{"formula": "orthorhombic NbRb3Te2Se2", "sg": "Fmm2, no. 42", "xc": "HSE", "calculated minimum direct energy gap [eV]": 2.11, "calculated Eg (with SOC) [eV]": 2.00, "calculated direct gap Eg,dir with spin-orbit coupling included [eV]": 2.00}
{"formula": "monoclinic RuNaP2O7", "sg": "C2, no. 5", "xc": "r²SCAN", "electron band mass [m_e]": 3.40}
{"formula": "tetragonal ZnPt6Mn", "sg": "P4/mmm, no. 123", "xc": "r²SCAN", "modulus of the Mn atomic spin moment with SO coupling [μB]": 4.03, "total spin magnetic moment with spin-orbit coupling [μB per formula unit]": 4.29}
{"formula": "NaLiMnTe2", "sg": "P3m1", "xc": "r²SCAN+rVV10", "me* (∥ ab) [m_e]": 1.0, "electron effective mass along the c axis [m_e]": 12}
{"formula": "tetragonal Zn4Rh2La", "sg": "P42/mnm, no. 136", "xc": "r²SCAN", "bulk elastic modulus [GPa]": 112}
{"formula": "Y3Fe6CoNi2", "sg": "R-3m", "xc": "r²SCAN", "partial DOS of Y 4d states at EF per eV and Y atom": 0.35, "partial DOS of Fe 3d states at EF per eV and Fe atom": 0.56, "partial DOS of Co 3d states at EF per eV and Co atom": 0.21, "partial DOS of Ni 3d states at EF per eV and Ni atom": 0.39}
{"formula": "ScInAl", "sg": "P-6m2", "xc": "r²SCAN", "heat of formation [eV/atom]": -0.4}
{"formula": "monoclinic PaNaRb2Te4", "sg": "P2/m, no. 10", "xc": "r²SCAN+rVV10", "occupied Te 5s band centre relative to the VBM [eV]": -9.81, "number of electrons in occupied 5p states per Te atom": 4.7, "occupied Te 5p band centre relative to the VBM [eV]": -1.39}
{"formula": "monoclinic lithium orthotantalate", "sg": "P2/c, no. 13", "xc": "r²SCAN", "Pugh's ratio B/G": 1.65, "longitudinal acoustic velocity [km s⁻¹]": 5.56, "shear-wave speed cs [km s⁻¹]": 3.22, "average elastic wave velocity vm [km s⁻¹]": 3.58, "Debye temperature θD [K]": 506, "amorphous limit of the lattice thermal conductivity [W m⁻¹ K⁻¹]": 1.5}
{"formula": "PdCu2Ga2", "sg": "C2/m", "xc": "r²SCAN", "width of the photon-energy range with hyperbolic dispersion [eV]": 0.00, "average interband ε₂ between 800 and 2500 nm": 28}
{"formula": "tetragonal Bi2Eu", "sg": "I41/amd, no. 141", "xc": "r²SCAN+rVV10", "partial DOS of Eu 5d states at EF per eV and Eu atom": 0.20, "partial DOS of Eu 4f states at EF per eV and Eu atom": 0.42, "partial DOS of Bi 6s states at EF per eV and Bi atom": 0.026, "partial DOS of Bi 6p states at EF per eV and Bi atom": 0.35}
{"formula": "C2H5AgN2O5", "sg": "P21/c", "xc": "r²SCAN+rVV10", "number of electrons in occupied 2p states per N atom": 2.8, "occupied N 2p band centre relative to the VBM [eV]": -8.19, "number of electrons in occupied 1s states per H atom": 0.5, "occupied H 1s band centre relative to the VBM [eV]": -7.07}
{"formula": "trigonal ZrSc3C2Sb2", "sg": "P3m1, no. 156", "xc": "r²SCAN", "number of electrons in occupied 5p states per Sb atom": 3.6, "EF-referenced center of mass of the occupied Sb 5p partial DOS [eV]": -3.33}
{"formula": "Pt6SnSb", "sg": "P4/mmm", "xc": "r²SCAN", "ρλ along the worst axis [×10⁻¹⁶ Ω m²]": 32.8}
{"formula": "monoclinic Mn2O3F", "sg": "C2, no. 5", "xc": "r²SCAN+U", "Drude plasma energy ħΩ_p [eV]": 0.79, "√⟨v_F²⟩ [×10⁵ m/s]": 1.73, "product of resistivity and mean free path [×10⁻¹⁶ Ω m²]": 157, "minimum unscreened plasma frequency [eV]": 0.61, "maximum plasma energy ħω_p [eV]": 0.98, "product of bulk resistivity and mean free path (ρ0λ) along the optimal axis [×10⁻¹⁶ Ω m²]": 93.7}
{"formula": "orthorhombic Au2CaGe", "sg": "Pnma, no. 62", "xc": "r²SCAN", "heat of formation [eV/atom]": -0.6}